Formula; Symmetry; Case; Functional; Volume [Å³/atom]
Cd3Mg2Te5 (cadmium magnesium telluride); R3m; biaxial ε_∥ = +0.8%, (0001) plane; PET-OMAD-S (machine-learned potential); 34.2
Ag3CuSe2 (silver copper selenide); R32; biaxial ε_∥ = -1.5%, (11-20) plane; HSE03; 21.3